Simulation summary

HSE06 on r2SCAN geometries predicts that Hf interstitial at the perfect screw dislocation in Si (silicon) [Fd-3m] (Burgers vector 1/2⟨110⟩, line along ⟨110⟩, core structure: glide set, reconstructed with a double period, one defect per 15.4 Å of line) (remark: the same calculation in r2SCAN missed its lab check) has a segregation energy to the dislocation with EF at VBM + 0.22 eV, sign chosen so that positive means attraction of 1.52 eV and a segregation energy to the dislocation with EF at VBM + 0.95 eV, sign chosen so that positive means attraction of 2.07 eV. HSE06 on r2SCAN geometries gives Si-site V at the 90° C-core Shockley partial in SiC (silicon carbide) [F-43m] (Burgers vector 1/6⟨112⟩, line along ⟨110⟩, glide plane (111), core structure: glide set, with the double-period reconstruction, one defect per 12.3 Å of line) (remark: the same calculation in r2SCAN missed its lab check in Si) a defect–dislocation binding energy at midgap EF, q = 0 at the core and q = +1 in the bulk, positive for attraction of 0.84 eV, a binding energy to the dislocation in charge state +1 (positive = attractive) of 0.51 eV and a binding energy to the dislocation in charge state 0 (positive = attractive) of 0.89 eV. HSE06 on r2SCAN geometries gives Ge_In at the P-core Lomer edge dislocation in InP (indium(III) phosphide) [F-43m] (Burgers vector 1/2⟨110⟩, line along ⟨110⟩, glide plane (001), core structure: 5/7 ring, one defect per 16.7 Å of line) (remark: the same calculation in r2SCAN missed its lab check in Si; includes the potential of a charged line, which depends on the cell; the crystal between the cell's cores is strongly sheared) a segregation energy to the dislocation with EF at VBM + 0.44 eV, sign chosen so that positive means attraction of 0.61 eV and a segregation energy to the dislocation with EF at VBM + 0.91 eV, sign chosen so that positive means attraction of 0.61 eV. HSE06 on r2SCAN geometries gives Fe substituting for Ga at an undissociated screw dislocation in GaAs (gallium(III) arsenide) [F-43m] (Burgers vector 1/2⟨110⟩, line along ⟨110⟩, core structure: glide set, reconstructed with a double period, one defect per 16.0 Å of line) (remark: the same calculation in r2SCAN missed its lab check in Si) a binding energy to the dislocation in charge state -1 (positive = attractive) of 0.49 eV and a binding energy to the dislocation in charge state 0 (positive = attractive) of 0.37 eV.